DFT results

Crystal	Space group	Method	Density of states N(E) averaged over approximately EF ± 0.2 eV [states/eV per atom]
Y2TeS	P63/mmc	r²SCAN+SOC	0.268
Mg₄Pt₂Ag	R3̄m, No. 166	DFT-HSE06	0.309